a-InGaZnO4 at a low density of 5.24 g/cm³, O atom (bonded to 1 In, 1 Ga and 1 Zn at 1.82 to 2.09 Å) (the lower in coupling of 2 such), quenched, defect-free, sample ID 5 by LAK on r²SCAN geometries (remark: such values missed their lab check; a learned potential made the glass) -> ¹⁷O quadrupole coupling C_Q (eQV_zz/h) 4.06 MHz
substitutional P at the Al site of the Σ5 (310)[001] symmetric tilt grain boundary in CsCl-type RuAl, one impurity atom per 0.84 nm² by PBEsol (remark: not checked against measurements) -> minimum segregation energy over all sites, relative to a substitutional site in bulk RuAl (negative if bound) -0.59 eV
silicon–carbon bond scission by the OH⁻ ion in water for SiC or SiCO modeled as the cluster SiF3-CH(SiH3)2, 3 additional explicit H₂O, etchant at 1 mol L⁻¹, associative reaction path by r²SCAN-D4/SMD//B3LYP-D4 (remark: this method missed its lab check; the change with temperature is unreliable) -> log₁₀(k_TST/s⁻¹) per bond (80 °C, [etchant] = 1 M) -3.9
a-Al2O3 slab with 7.2 surface OH per nm², reaction MoCl5 → MoCl4* + Cl* at a full inhibitor layer of pyrrole (bound by pyrrole + OH* → C4H4N* + H2O; 2.7 per nm²), A = 1.11 nm² per cell by optB88-vdW//r²SCAN+rVV10 (remark: not checked against measurements; one patch of a glass that a learned potential made; the slab has a lower form) -> transition-state level, with the zero of energy at the separated reactants -0.55 eV, energy barrier with respect to the adsorbed state 0.99 eV, change in transition-state energy due to the inhibitor (inhibited − uninhibited, most favorable site on each) 1.03 eV, energy change of reaction from isolated reactants to adsorbed products -0.89 eV
ordered Hf0.5Zr0.5O2 in Cmmm, Zn atom occupying a Hf lattice site, chemical potentials referenced to the elemental phases by r²SCAN with HSE06 band edges (remark: not checked against measurements) -> formation energy for E_F in the middle of the band gap 7.26 eV, equilibrium charge state for a mid-gap Fermi level -2 e
Mg in place of one Ni atom 0.7 Å below the Ni-terminated δ-Ni2Si(100) surface, axes b < a < c, Mg relaxes off the site by r²SCAN+rVV10 on rescaled rev-vdW-DF2 geometries (remark: the same calculation in rev-vdW-DF2 missed its lab check on pure metals; the clean slab may be magnetic) -> Mg-for-Ni substitutional energy E_subst (reference states: pure solid Mg, pure ferromagnetic solid Ni) 0.18 eV
4H-silicon carbide, O in an interstitial position by HSE06 (remark: a further charge may be stable; a lower state may be missing; this method missed its lab check) -> maximum stable charge state, q_max 0.00 e, lowest charge state that is stable -2 e
a-Ga-Zn-O (Ga:Zn = 1:5) containing an F_i defect, fluoride site at q = -1, F–Zn bond lengths 1.95, 2.02 and 2.21 Å, E_F at the CBM, referenced to ½F2 by HISS (remark: a learned potential made the glass; not checked against measurements; one site in one model) -> ΔE_f (charge -1) -4.53 eV
pair of neutral Se and Hf atoms in vacuum, lowest-energy spin-unrestricted solution found by scalar-relativistic ωB97M-V (remark: unlike r2SCAN's) -> number of excess majority-spin electrons at a distance of 0.9 Å 0.00, number of excess majority-spin electrons at a distance of 1.3 Å 2, number of excess majority-spin electrons at a distance of 1.4 Å 0.00
gas-phase Ni(CO)2(NH3) fragmentation yielding Ni(CO)2 and NH3 by r²SCAN-D4//ωB97X-D3(BJ) (remark: not checked against measurements) -> bond dissociation energy (BDE) at 0 K 1.11 eV
single Na atom on unsupported 1H-phase TaS2 monolayer with one Ta atom removed by RPBE on rev-vdW-DF2 geometries (remark: the same calculation in r2SCAN+rVV10 missed its lab check) -> −ΔE_ads at the most stable site, relative to the free atom 2.95 eV, energy at the penetration transition state, referenced to the free atom -2.14 eV, lowest-energy-site energy with respect to an adatom on the pristine monolayer -0.26 eV, energy change from an adatom on the pristine sheet to the transition state for crossing the sheet 0.56 eV
intermediate in the aqueous cleavage of the Al-N bond of [Al(OH)3-NH2]⁻ (a cluster model of AlN in an alkali) by HF2⁻, 3 further explicit waters, etchant at 1 mol/L, a path on which the metal first binds the new group; at this point: with the bond whole and a new group other than water on the metal by B3LYP-D4/C-PCM (remark: continuum solvation is poor at so high a charge) -> Al–N distance to the leaving group 2.074 Å, d(Al–F) of the new bond 1.833 Å, angle between the newly formed bond and the leaving-group bond 176 deg
gas-phase reaction Hdmpd → CH3C(CH3)CHCCH2 + CH3, Hdmpd: 2,4-dimethyl-1,3-pentadiene, dmpd: 2,4-dimethylpentadienyl by PBE0-D3(BJ) -> molar reaction enthalpy at 298 K 348.5 kJ/mol, entropy of reaction at 298 K and 1 bar 177 J/(mol K)
gaseous WCl5⁻, triplet, anion of: tungsten pentachloride by ωB97M-V//ωB97X-D3(BJ) (remark: the singlet is spin-contaminated, so the true gap is probably about twice this) -> relative electronic energy of the singlet (triplet = 0) 0.34 eV
the gas-phase protolysis TiF4 + HCOOH → Ti(HCOO)F3 + HF by transition-state theory with Eckart tunneling on PW6B95-D3(BJ)//ωB97X-D3(BJ) (remark: the same calculation in ωB97M-V missed its lab check on rates) -> decadic logarithm of the reaction rate constant in cm³ per molecule per second at 100 °C in the high-pressure limit -18.3, decadic logarithm of the reaction rate constant in cm³ per molecule per second at 200 °C in the high-pressure limit -17.3, decadic logarithm of the reaction rate constant in cm³ per molecule per second at 300 °C in the high-pressure limit -16.6, decadic logarithm of the reaction rate constant in cm³ per molecule per second at 400 °C in the high-pressure limit -16.1
HfO2 in Pca21, interstitial H, with the pure elements as reservoirs by rev-vdW-DF2 with HSE06 band edges (remark: a lower state may be missing; not checked against measurements) -> formation energy for E_F in the middle of the band gap 0.60 eV, equilibrium charge state for a mid-gap Fermi level 1 e
reaction Mo(C2H4)Cp2Cl* → MoCp2Cl* + C2H4* on Mo(110) by harmonic transition-state theory on optB88-vdW//rev-vdW-DF2 (remark: the same calculation in rev-vdW-DF2 missed its lab check on barriers) -> log₁₀ of the forward rate constant k_f (s⁻¹) at 200 °C 8.4, log₁₀ of the forward rate constant k_f (s⁻¹) at 300 °C 9.2, log₁₀ of the forward rate constant k_f (s⁻¹) at 400 °C 9.7, log10 of the site-normalized backward rate constant in s⁻¹ at unit coverages, 300 °C 9.0
aluminum nitride in P63mc, wurtzite, (0001)[1-100] shear at a fixed hydrostatic pressure of 8 GPa, other stress components relaxed, stress and strain relative to the hydrostatic state by PBEsol -> shear force per unit deformed area at 21% shear strain 16.9 GPa, shear force per unit deformed area at 24.5% shear strain 17.6 GPa, shear force per unit deformed area at 26.1% shear strain 17.6 GPa, shear force per unit deformed area at 28% shear strain 17.5 GPa, shear force per unit deformed area at 31.5% shear strain 16.6 GPa
OH⁻ + Co DEA channel of gaseous Co(OH) by r²SCAN-D4//ωB97X-D3(BJ) (remark: not checked against measurements) -> reaction threshold energy from thermochemistry at 0 K 1.97 eV
wurtzite zinc(II) oxide, Na atom occupying a Zn lattice site, charge -1, atom: O with 3 Zn at 1.91 to 1.92 Å and 1 Na at 2.18 Å, 2.2 Å from the defect by PBEsol ΔSCF on r²SCAN geometries (remark: such values missed their lab check) -> O 1s core-electron binding energy shift (ΔCEBE) relative to the pristine lattice -1.05 eV
fragmentation of an isolated Mo(SiH3)F5 molecule into MoF5⁻ and SiH3 upon electron attachment by r²SCAN-D4//ωB97X-D3(BJ) (remark: not checked against measurements) -> reaction threshold energy from thermochemistry at 0 K -1.84 eV
Si–Si bond-breaking reaction of NH4⁺/F⁻ with Si(SiH3)(OH)2-SiH3, a cluster model for silicon, in water, reactants plus 3 explicit H2O, preformed etchant complex conc. 1 M, associative mechanism by ωB97M-V/SMD//B3LYP-D4 (remark: this method missed its lab check) -> electronic energy of the product complex relative to the isolated reactants -145.8 kJ/mol
SiH3N(CH3)2 adsorbed on Co/Si-terminated CoSi(100) by r²SCAN+rVV10//rev-vdW-DF2 (remark: the same calculation in rev-vdW-DF2 missed its lab check; some starts fell apart, so it may be short-lived; the slab's lower magnetic state isn't used) -> E_ads (negative if bound) -2.34 eV, E_f (vs. CH4(g), NH3(g), SiH4(g), H2(g)) -0.49 eV
bare Ru(0001), surface Ru atom (bonded to 9 Ru, and to O of the adsorbate; level with the adsorbate-free surface's top heavy atom; one of 5 alike) beside reacted RuO4 (split into O2Ru (on Ru) and 2 × O (on Ru)), coverage 0.99 per nm² by r²SCAN on r²SCAN+rVV10 geometries (remark: other products may be lower) -> ground-state Bader charge of Ru 0.25 e, Bader atomic charge q(Ru) in the core-hole final state, hole charge counted -0.06 e, difference between the highest and lowest initial-state Ru 3d5/2 shifts of like atoms 0.14 eV